* BaCa₃Ti₄O₁₂ (#229): r2SCAN meta-GGA (remark: doubtful) hole mass (harmonic mean over directions) 1.174 m_e
* Hf2ZrSe6 (P-3m1), P substituting for Se (site 2 of 3), 4.17% P: DFT (PBE) (remark: doubtful) net spin moment of the cell 0.000 μB, largest spin moment on one atom 0.000 μB